At the Boltzmann equation in r2SCAN level, Bi8Sn2CuCo9Zr10 [No. 81] (temperature: 300) shows a mean lattice thermal conductivity at 300 K by the Boltzmann equation in r2SCAN of 9.64 W/(m K), a lattice thermal conductivity in its worst direction at 300 K by the Boltzmann equation in r2SCAN of 8.78 W/(m K), a ratio of the best direction's lattice thermal conductivity to the worst's at 300 K by the Boltzmann equation in r2SCAN of 1.29 and a mean width of the phonons, as a share of their frequency, at 300 K by the Boltzmann equation in r2SCAN of 0.57 %.